Calculated properties

* Ge at the coincidence interface of Ru(0001) with bcc Ta(110), one solute atom per 0.76 nm², matched at 6:5 surface cells, rotated by 19.5°, Ta strained by 0.2% and -1.8%: DFT-r2SCAN (remark: not checked against measurements; an idealized interface, with no sites tried inside the Ta; the conductor would break within itself first) free-surface segregation energy from a substitutional site in bulk Ru (negative if bound) (solute on the Ta fracture surface) -1.16 eV
* Sb at the (10-12)[1-210] symmetric tilt grain boundary in hcp Ru, one solute atom per 0.69 nm²: DFT-r2SCAN (remark: not checked against measurements) free-surface segregation energy from a substitutional site in bulk Ru (negative if bound) (solute left where the cleavage finds it) -1.48 eV